Computed values

In4P2AsSb [#115], Te_Sb, 1 in every 4 substituted by r2SCAN -> cell length a 4.341 Å, cell length c 12.29 Å, mean distance between the dopant and its 4 nearest neighbours 2.894 Å, per-atom volume change ΔV/V_0 1.136 %
Pd9Au2Zn [#123], Ag_Pd (site 2 of 4), 1 in every 36 substituted by r2SCAN -> cell length a 3.957 Å, cell length c 11.68 Å, mean distance between the dopant and its 12 nearest neighbours 2.819 Å, per-atom volume change ΔV/V_0 0.300 %
GeSi3 [#25] by r2SCAN -> cell length a 3.870 Å, unit-cell parameter b 6.392 Å, cell length c 6.693 Å
Pt4Ni4Ga [#139] by PBEsol -> cell length a 7.834 Å, cell length c 3.760 Å, density ρ 15.62 g/cc, mean nearest-neighbor separation 2.540 Å, min. internuclear distance 2.513 Å